Calculated properties

| formula | symmetry | system | theory | remark | result |
|---|---|---|---|---|---|
| RbLi2CrO4 | I-42m | spins ferromagnetic | GGA-PBEsol | - | net magnetic moment 0.12 μB per atom |
| trigonal RuIr4Ni5 | P3m1 | - | PET-OMat-S (machine-learned potential) | - | elastic constant C44 74.37 GPa; Poisson's ratio (Hill average) 0.321; longitudinal speed of sound in a polycrystal 5.092 km/s; transverse speed of sound in a polycrystal 2.614 km/s; elastic Debye temperature 371.6 K |
| La2FeAlSe6 | Fm-3m | - | GGA-PBEsol | - | volume 22.3 Å³ per atom |
| cubic TiRhCoPb | F-43m | - | SevenNet-0 (machine-learned potential) | not the ground state | shear modulus (Hill average) 8.44 GPa; Young's modulus (Hill average) 24.89 GPa; elastic constant C11 163.4 GPa; elastic constant C12 157.7 GPa; elastic constant C44 16.71 GPa; Poisson's ratio (Hill average) 0.474 |